Simulation summary

Ge2Si (I-4m2), +2% biaxial strain in the (001) plane / LDA / energy difference ΔE with respect to the unstrained lattice 7.431 meV per atom / average in-plane stress (σ_xx + σ_yy)/2 (tensile > 0) 2.714 GPa
orthorhombic Co₂Fe₃Ti (Cmmm), -1% biaxial strain parallel to (010) / PET-OMat-S (machine-learned potential) / energy difference ΔE with respect to the unstrained lattice 2.162 meV per atom / average in-plane stress (σ_xx + σ_yy)/2 (tensile > 0) -2.963 GPa
monoclinic ZrO2 (P21/c), +2% uniaxial strain along [010], other dimensions held / SevenNet-l3i5+D3(BJ) (machine-learned potential) / energy difference ΔE with respect to the unstrained lattice 5.570 meV per atom / uniaxial stress σ (positive in tension) 7.338 GPa
tetragonal ordered Hf₀.₅Zr₀.₅O₂ (I4₁/a), +1.6% uniaxial deformation along [001] / PBE / energy difference ΔE with respect to the unstrained lattice 2.011 meV per atom / uniaxial stress σ (positive in tension) 3.701 GPa
rhombohedral ordered Ge₀.₂Si₀.₈ (R-3m), strained +5.4% in shear between [11-20] and [1-100] / PBEsol / energy difference ΔE with respect to the unstrained lattice 11.84 meV per atom / shear stress σ_s 3.324 GPa
tetragonal ZrHfPb₂O₆ (I4mm), +2% biaxial strain parallel to (110) / PBEsol / energy difference ΔE with respect to the unstrained lattice 8.563 meV per atom / average in-plane stress (σ_xx + σ_yy)/2 (tensile > 0) 4.798 GPa
trigonal Zn₂CdMgO₄ (P3m1), -1.5% biaxial strain parallel to (0001) / PET-OMAD-S (machine-learned potential) / energy difference ΔE with respect to the unstrained lattice 3.163 meV per atom / average in-plane stress (σ_xx + σ_yy)/2 (tensile > 0) -2.701 GPa
SiO2 (P6222), +2% uniaxial strain along [11-20] / PET-OMAD-S (machine-learned potential) / energy difference ΔE with respect to the unstrained lattice 2.054 meV per atom / uniaxial stress σ (positive in tension) 2.392 GPa
trigonal AlNO₄ (P3₁21), strained +1.5% in shear between [0001] and [1-100] / PBEsol / energy difference ΔE with respect to the unstrained lattice 0.277 meV per atom / shear stress σ_s 0.608 GPa
Zr2N2O (P21/m), +3% biaxial strain in the (001) plane / PBE / energy difference ΔE with respect to the unstrained lattice 27.19 meV per atom / average in-plane stress (σ_xx + σ_yy)/2 (tensile > 0) 10.85 GPa
monoclinic ordered Sn₀.₂₅Ge₀.₃₇₅Si₀.₃₇₅ (Cm), +1.6% uniaxial deformation along [001] / r²SCAN+rVV10 / energy difference ΔE with respect to the unstrained lattice 1.909 meV per atom / uniaxial stress σ (positive in tension) 1.661 GPa
monoclinic GaIn₄As₂Sb₃ (Cm), -0.75% biaxial strain parallel to (100) / PBEsol / energy difference ΔE with respect to the unstrained lattice 1.035 meV per atom / average in-plane stress (σ_xx + σ_yy)/2 (tensile > 0) -0.701 GPa
monoclinic ordered Mg₀.₅Zn₀.₅O (Cm), +3% uniaxial deformation along [010] / rigid-ion Morse (force field) / energy difference ΔE with respect to the unstrained lattice 2.544 meV per atom / uniaxial stress σ (positive in tension) 2.151 GPa
orthorhombic Al₃GaInP₅ (Imm2), +2.4% biaxial strain parallel to (010) / PET-OMat-S (machine-learned potential) / energy difference ΔE with respect to the unstrained lattice 12.25 meV per atom / average in-plane stress (σ_xx + σ_yy)/2 (tensile > 0) 3.644 GPa
monoclinic AlGa₄AsPSb₃ (Cm), +3% strain along [001], no Poisson relaxation / PBE / energy difference ΔE with respect to the unstrained lattice 7.715 meV per atom / uniaxial stress σ (positive in tension) 3.018 GPa
tetragonal InH₂F (P4/mmm), -0.75% uniaxial deformation along [001] / PET-OMat-S (machine-learned potential) / energy difference ΔE with respect to the unstrained lattice 0.577 meV per atom / uniaxial stress σ (positive in tension) -1.630 GPa